| Formula | Space group | Method | 11 component of the elastic stiffness tensor in Voigt notation [GPa] | 12 component of the elastic stiffness tensor in Voigt notation [GPa] | 13 component of the elastic stiffness tensor in Voigt notation [GPa] | 33 component of the elastic stiffness tensor in Voigt notation [GPa] | 44 component of the elastic stiffness tensor in Voigt notation [GPa] |
|---|---|---|---|---|---|---|---|
| Ga6Cu4Ba | #187 | r2SCAN meta-GGA | 130 | 55.6 | 56.7 | 132 | 46.9 |